When CsKAu2S2 (Amm2, No. 38) is calculated with r2SCAN+rVV10, the magnetization M is 0.0 μB/atom.

We ran r2SCAN meta-GGA on ZrNbMo4 (P4/mmm) and found that its magnetization M is 0.0 μB/atom.

When TiTa2 (P-3m1) is calculated with DFT (PBE), the magnetization M is 0.0 μB/atom.

When KCuI4 (Cm, No. 8) is calculated with r2SCAN+rVV10, the magnetization M is 0.0 μB/atom.

We ran r2SCAN+U on Li2NiF6 (P312, No. 149) and found that its magnetization M is 0.0 μB/atom.

We ran r2SCAN meta-GGA on Ta2Pt2GaAl (P-4m2, No. 115) and found that its magnetization M is 0.0 μB/atom.

When Li7Ba2Au (I4/mmm, No. 139) is calculated with r2SCAN+rVV10, the magnetization M is 0.0 μB/atom.

When AgTl (Pm-3m, No. 221) is calculated with r2SCAN meta-GGA, the magnetization M is 0.0 μB/atom.